Calculated properties

ScZr7 (#71), (010) facet, film thickness 9.8 Å by HISS → DOS near EF (about ±0.2 eV) 0.570 states/eV per atom
Sc5Cu4Al (#123), (101) facet, film thickness 12.6 Å by r²SCAN (remark: doubtful) → DOS near EF (about ±0.2 eV) 0.721 states/eV per atom
Pt5Zn (P4/mmm), (110) surface, 9.7 Å film by r2SCAN+SOC (remark: doubtful) → DOS near EF (about ±0.2 eV) 1.087 states/eV per atom
Ti3Sn, thin (110)-oriented layer, approximately 10 Å thick by r²SCAN → DOS near EF (about ±0.2 eV) 1.093 states/eV per atom
Ru5Ni2 (#166) by vdW-DF3-opt1 → DOS near EF (about ±0.2 eV) 1.309 states/eV per atom
Ti2NbPd (#123), (110) facet, film thickness 4.5 Å by GGA-PBEsol → DOS near EF (about ±0.2 eV) 1.668 states/eV per atom
Mg3Au2Zn2 (#65), (110) facet, film thickness 11.9 Å by r²SCAN → DOS near EF (about ±0.2 eV) 0.343 states/eV per atom
Pd8AgZn2, thin (010)-oriented layer, approximately 10 Å thick, indexed in the ordered unit cell, with Ni on the outermost Pd sites by r²SCAN → DOS near EF (about ±0.2 eV) 0.625 states/eV per atom, degree of spin polarisation around EF -30.43 %, highest spin magnetic moment among all atomic sites 1.016 μ_B
Pt2NiCu3 (#12), (100) facet, film thickness 11.7 Å by GAM (remark: doubtful: the average over energy may be far from the value at the Fermi level itself, and can even change the other way) → DOS near EF (about ±0.2 eV) 0.667 states/eV per atom
Fe3Pt (#166), (0001) facet, film thickness 4.3 Å by HSE → DOS near EF (about ±0.2 eV) 0.285 states/eV per atom, degree of spin polarisation around EF -24.60 %, highest spin magnetic moment among all atomic sites 3.241 μ_B
FeRh4 (I4/mmm), (101) surface, 7.9 Å film by HSE (remark: not the ground state) → DOS near EF (about ±0.2 eV) 0.598 states/eV per atom, degree of spin polarisation around EF -9.28 %, highest spin magnetic moment among all atomic sites 3.663 μ_B
Zr3Nb2N5 (#12), (110) facet, film thickness 12.0 Å by HSE → DOS near EF (about ±0.2 eV) 0.256 states/eV per atom